{"compound": "VCr2O6", "space_group": "P4_2/mnm, No. 136", "system": "(001) facet, film thickness 8.6 Å", "method": "RPBE", "remark": "doubtful: it includes the strain energy of another functional's geometry", "surface energy [J/m2]": 1.02}
{"compound": "full-Heusler LiPd2Ge", "method": "WC", "density of states within about 0.2 eV of the Fermi level [states/eV per atom]": 0.453, "mean Fermi velocity [10⁵ m/s]": 7.079}
{"compound": "CoNiTi2O6", "space_group": "R3", "system": "Al substituting for Co, 1 in 4", "method": "r2SCAN", "remark": "doubtful: it includes the strain energy of another functional's geometry", "substitution energy [eV]": -3.66}
{"compound": "Mg2AsH", "space_group": "P4/mmm, No. 123", "system": "point defect Se_As, 1 out of 8", "method": "PBEsol", "lattice constant a [Å]": 4.211, "lattice constant c [Å]": 3.650, "mean distance from the doped site to its 8 nearest neighbours [Å]": 2.855, "change in volume per atom [%]": 0.606}
{"compound": "SnSi9", "space_group": "Cm, No. 8", "system": "neutral point defect V_Si (site 6 of 9), supercell of 30 atoms", "method": "r2SCAN", "mean outward shift of the defect site's first shell of neighbours [Å]": -0.176, "largest shift of a host atom [Å]": 0.415}
{"compound": "GaAlO3", "space_group": "R32, No. 155", "system": "point defect Cl_O (site 1 of 2), 1 out of 24", "method": "SevenNet-l3i5 (machine-learned potential)", "substitution energy [eV]": 5.11}
{"compound": "SnO2", "space_group": "P3221", "system": "(0001) surface, 8.5 Å film", "method": "optB88-vdW", "surface energy [J/m2]": 0.95}
{"compound": "CaPd2Ge2", "space_group": "I4/mmm, No. 139", "system": "point defect As_Ge, 1 out of 10", "method": "PBE", "density of states within about 0.4 eV of the Fermi level [states/eV per atom]": 0.523}
{"compound": "GeSiO4", "space_group": "P2_1/c, No. 14", "method": "MACE-MPA-0 (machine-learned potential)", "volume [Å³/atom]": 8.9}
{"compound": "K3Ag6NbP2S12", "space_group": "I222, No. 23", "method": "HSE06@PBE", "computed band gap [eV]": 2.24}
{"compound": "β-Y2Si2O7", "space_group": "C2/m", "system": "Sb substituting for Si, 1 in 6", "method": "PBE", "remark": "doubtful: it includes the strain energy of another functional's geometry", "substitution energy [eV]": 6.32}
{"compound": "Sr2RuSnO6", "space_group": "I4/m, No. 87", "method": "LDA", "remark": "not the ground state", "density of states within about 0.4 eV of the Fermi level [states/eV per atom]": 0.398, "spin polarisation near the Fermi level [%]": -68.32, "largest spin moment on one atom [μB]": 1.025}